Computed values

single Cu atom adsorbed at the B step edge (triangular microfacet) of Rh(111) | r²SCAN+rVV10 (remark: the slab's magnetism may be an artefact) | adatom energy at the step bottom relative to the terrace: -0.716 eV